Simulation summary

Within rSCAN, RbTlLiMnH6 (space group P3m1) is found to have a net magnetic moment μ of 0.2 Bohr magnetons per atom.

V2IrTe6(110) (space group C2/m) (7.7 Å slab) was studied in DFT-PBEsol, where its net magnetic moment μ equals 0.0 Bohr magnetons per atom.

Within PBEsol+SOC, UCuGa(10-10) (space group P63/mmc) (4.0 Å slab) is found to have a net magnetic moment μ of 0.9 Bohr magnetons per atom.

KUO3 (space group Pm-3m) was studied in LDA+U+SOC, where its net magnetic moment μ equals 0.1 Bohr magnetons per atom.